Simulation summary

Crystal; Space group; System; Theory; Remark; Result
non-crystalline In–Ga–Zn oxide with [In]:[Ga]:[Zn] = 2:1:3; -; O atom (bonded to 1 In and 3 Zn at 1.97 to 2.18 Å), defect-free, melt-quenched sample 1; HSE06 on r2SCAN geometries; "such values missed their lab check; a learned potential made the glass"; quadrupole coupling C_Q of ¹⁷O -2.31 MHz
polar orthorhombic (Pca21) ZrO2 with Fe on 12.5% of the cation sites and compensating vacancies on 3.12% of the O sites; -; stress-free, one quasi-random Zr28Fe4O62 cell; r2SCAN+rVV10; not checked against measurements; "lattice constant a 5.260 Å; lattice constant b 5.045 Å; lattice constant c 5.080 Å"
one Sb atom on substrate-free graphene with a complex of one C vacancy and 3 N substitutionals on its rim sites; -; at the site where it adsorbs; r2SCAN+rVV10; this method missed its lab check; distance from the sheet's mid-plane 1.67 Å
the reaction MoOI2* → MoI2* + O* on Mo(321); -; -; harmonic transition-state theory on RPBE//rev-vdW-DF2; "a bond is so stretched that an adsorbate may be little more than its pieces; the barrier may be far too high, as the path may not begin at the reactant's lowest pose"; "log10 of the forward rate constant in s⁻¹ (200 °C) 7.0; log10 of the forward rate constant in s⁻¹ (300 °C) 8.0; log10 of the forward rate constant in s⁻¹ (400 °C) 8.7"
gas-phase ion-pair formation e⁻ + TaF5(NHMe2) → TaF4(NHMe2)⁺ + F⁻ + e⁻; -; -; ωB97M-V//ωB97X-D3(BJ); not checked against measurements; thermochemical threshold energy at 0 K 9.21 eV
B4 ZnO with 8.33% Se occupancy of the anion site; -; Zn48O44Se4 supercell, cell shape and volume relaxed to zero stress; DFT (PBEsol); not checked against measurements; "lattice constant a 3.287 Å; lattice constant c 5.308 Å"
ZnO (space group P63mc) with 1.39% Hf occupancy of the Zn sites (5.9×10²⁰ Hf atoms per cm³); -; regularly spaced neutral dopants, constrained to the pristine r2SCAN cell, no SO coupling; TASK on r2SCAN geometries; not checked against measurements; "band velocity relative to the undoped band's (corrected for the array's band folding, at the Fermi surface) 1; spectral weight kept by the unfolded band (at the Fermi surface) 98 %; share of the band on Hf (at the Fermi surface) 0.6 %; share of the band on the replaced atom before doping (at the Fermi surface) 0.6 %"
Mo(CO)6 adsorbate on a substrate-free MoS2 monolayer; -; coverage 0.72 × 10¹⁴ cm⁻², molecular state; ωB97M-V//r2SCAN+rVV10; not checked against measurements; adsorption energy (negative if bound) -0.44 eV
a-Ga-Zn-O (Ga:Zn = 5:1) containing an O_i defect; -; at a site where it rests at charge 0 as a peroxide ion, with O bonded to Ga at 1.94 Å, Ga at 2.27 Å, and O bonded to Ga at 1.92 Å, Zn at 2.25 Å, Ga at 2.32 Å; DD-PBE0; "a learned potential made the glass; not checked against measurements, and a related check on crystals missed; one site in one model"; "transition level below conduction band (0/-2) 2.44 eV; transition level above valence band (0/-2) 2.24 eV"
short-circuited Nb(110)/wurtzite Al0.67Sc0.33N(0001)/Nb(110) capacitor; -; thickness 8 cation layers, zigzag-chain ordering of the minority cation, bcc-Nb strained to the film's in-plane lattice, single domain, abrupt interfaces; r2SCAN+rVV10; "not checked against measurements; the electrode is strained by up to 5.1%"; out-of-plane electric field in the film (negative if it opposes the polarization) 0.6 MV/cm
SiHMe3 adsorbed on bare Ge(100), with buckled dimers (p(2×2)); -; coverage 0.78 × 10¹⁴ cm⁻², molecular state; RPBE-D3//r2SCAN+rVV10; the same calculation in r2SCAN+rVV10 missed its lab check; adsorption energy (negative if bound) -0.53 eV
Al3Y; P63/mmc, No. 194; Y(i) defect; DFT (r2SCAN); "this method missed its lab check on diffusion in compounds; a lower path may exist"; "migration barrier (in the basal plane) 1.66 eV; activation energy of diffusion, formation plus migration (in the basal plane, stoichiometric crystal at 300 °C) 7.02 eV; migration barrier (along c) 1.66 eV; activation energy of diffusion, formation plus migration (along c, stoichiometric crystal at 300 °C) 7.02 eV; migration barrier counted from the lowest metastable state on its path (along c) 0.93 eV"
bare Ru(0001) versus amorphous Al2O3 with 7.2 OH per nm²; -; initial uptake of (2,4-dimethylpentadienyl)(ethylcyclopentadienyl)ruthenium with no inhibitor, precursor at 10 Pa; transition-state theory on r2SCAN+rVV10 (no better than guessing on published processes); "this method missed its lab check on sticking probabilities; first steps on ideal surfaces, not a film's selectivity; one patch of a glass that a learned potential made; the slab has a lower form; this approach missed its lab check on selectivity; uptake on Ru(0001) may be too high"; "log10 of the uptake rate on Ru(0001) over that on Al2O3 (150 °C) 8.3; log10 of the uptake rate on Ru(0001) over that on Al2O3 (250 °C) 7.9; log10 of the uptake rate on Ru(0001) over that on Al2O3 (350 °C) 7.7"
gas-phase unimolecular decomposition of the NbO2Cl cation to NbOCl + O⁺; -; -; ωB97M-V//ωB97X-D3(BJ); not checked against measurements; dissociation energy at 0 K 9.65 eV
reaction HCOOH(g) → 3/4 CO2(g) + 1/4 CH4(g) + 1/2 H2O(g); -; -; rev-vdW-DF2; not checked against measurements; "electronic reaction energy -0.48 eV; reaction free energy with each gas at 1 bar (200 °C) -0.78 eV; reaction free energy with each gas at 1 bar (300 °C) -0.84 eV; reaction free energy with each gas at 1 bar (400 °C) -0.90 eV"
gas-phase reaction AlMe2(NEtMe) → AlMe(NEtMe) + Me; -; -; a collision-limit estimate on CCSD(T)//PBE0-D3(BJ); not checked against measurements; "log10 of an upper bound on the high-pressure rate constant in s⁻¹ (200 °C) -20.2; log10 of an upper bound on the high-pressure rate constant in s⁻¹ (300 °C) -13.5; log10 of an upper bound on the high-pressure rate constant in s⁻¹ (400 °C) -8.8"
Si(110):H (one H atop each top-layer Si atom) at an added H coverage of 6.4 per nm²; -; reaction 1/2 H2(g) → H(surface), simulation cell with a 1.25 nm² cross-section parallel to the surface; r2SCAN+rVV10; "this method missed its lab check on metals; a rebuilt layer, which a real surface needn't reach"; "mean reaction energy (from zero up to this coverage) 0.06 eV; mean reaction energy (from 4.8 per nm² up to this coverage) 0.02 eV"
breakup of the free YCl⁺ molecular ion into atomic yttrium and Cl⁺; -; -; ωB97M-V//ωB97X-D3(BJ); "not checked against measurements; an atom's spin-orbit lowering may be too small"; dissociation energy at 0 K 11.60 eV
Ru (0001), bare; -; "reaction HfCp2Cl2 → C10H9Cl2Hf* + H* (by C-H scission; HfCp2Cl2 = dichlorobis(cyclopentadienyl)hafnium) at a full inhibitor layer of bis(dimethylamino)dimethylsilane (bound by SiMe2(NMe2)2 → SiC6H17N2* + ½ H2; 1.9 per nm²), 1.57 nm² periodic slab, gas held at 10 Pa"; transition-state theory on r2SCAN+rVV10; "not checked against measurements; an unconfirmed saddle; assumes that the H is carried off; the inhibitors move aside, over an unknown barrier; with estimated vibrations"; "log10 of the net rate per site in s⁻¹, ignoring competing reactions (150 °C) -9.1; log10 of the net rate per site in s⁻¹, ignoring competing reactions (250 °C) -7.7; log10 of the net rate per site in s⁻¹, ignoring competing reactions (350 °C) -6.7"
reaction intermediate of TaBr5 + AlCl3 → TaBr4Cl + AlBrCl2 (ligand exchange, gas phase); -; total spin 0, having both the existing and the new bonds; ωB97M-V//ωB97X-D3(BJ); not checked against measurements; enthalpy at 298 K relative to the separated reactants -97.6 kJ/mol
bare W(110); -; "reaction HfCp(NMe2)3 → Hf(C5H5)(NMe2)2* + NMe2* (HfCp(NMe2)3 = (cyclopentadienyl)tris(dimethylamido)hafnium) at a full inhibitor layer of butylphosphonic acid (bound by BuPO3H2 → PC4H10O3* + ½ H2; 5.4 per nm²), less one molecule per cell,, 1.48 nm² cell, gas at 10 Pa"; transition-state theory on optB88-vdW//r2SCAN+rVV10; "not checked against measurements; a surface atom is drawn up, over an unknown barrier; from a constrained structure, not a true saddle; the final products' energy is unknown; the inhibitors move aside, over an unknown barrier; the reference layer relaxed to a lower form; with estimated vibrations"; "log10 of the net rate per site in s⁻¹, ignoring competing reactions (150 °C) -108.9; log10 of the net rate per site in s⁻¹, ignoring competing reactions (250 °C) -89.4; log10 of the net rate per site in s⁻¹, ignoring competing reactions (350 °C) -76.2"
AlH3(N(CH3)3) adsorbed on Al/Ni-terminated NiAl(110) precovered with 22.4 Ni per nm²; -; 0.94 nm² cell; optB88-vdW//rev-vdW-DF2; "the same calculation in rev-vdW-DF2 missed its lab check on clean surfaces; a bond is so stretched that an adsorbate may be little more than its pieces; an adsorbed state may be short-lived; it may split as it lands"; "adsorption energy (negative if bound) -2.97 eV; change in adsorption energy from the clean surface (positive if weaker) -1.14 eV"
(Be, Zr)-codoped w-GaN with Be on 16.7% and Zr on 16.7% of cation sites; -; cell and ions relaxed to zero stress, single Ga32Be8Zr8N48 SQS cell; r2SCAN+rVV10; -; "density 5.665 g/cm³; effective polar phonon frequency (perpendicular to c) 524 cm-1; effective polar phonon frequency (along c) 417 cm-1"
bare Al(111); -; "Cl atom (in ClH2Si; bonded to Si, and to Al of the surface) of reacted SiH2Cl2 (split into ClH2Si (on Al) and Cl (on Al)), coverage 0.91 per nm²"; RPBE ΔSCF on r2SCAN+rVV10 geometries; "its lab check passed, but had no case like this; other products may be lower"; core-level Cl 2p3/2 binding energy (from the Fermi level, calibrated to one measured line) 199.36 eV